Simulation summary

LaRuRhAs2 (I-4m2) / vdW-DF2 / formation energy per atom -0.68 eV/atom
ZrAs2O6F2 (P-3m1) / r2SCAN+D3(BJ) / formation energy per atom -2.21 eV/atom
TiTaAgC (R3m) / DFT (LDA) (remark: doubtful: it includes the strain energy of another functional's geometry) / formation energy per atom -0.42 eV/atom
CaY2InS (P4/mmm) / DFT-PBEsol / formation energy per atom -0.97 eV/atom
MoAs2 (molybdenum diarsenide) (C2/m), initialized in the C2 phase / PET-OMAD-S (machine-learned potential) / formation energy per atom -0.32 eV/atom
InGa2BP4 (Pm) / DFT-HSE06 / formation energy per atom -0.22 eV/atom
Mg3HgS3Te (Pmm2) / optB86b-vdW (remark: doubtful: it includes the strain energy of another functional's geometry) / formation energy per atom -1.09 eV/atom
RbSrMgIn (F-43m) / optB86b-vdW (remark: doubtful: it includes the strain energy of another functional's geometry) / formation energy per atom 0.02 eV/atom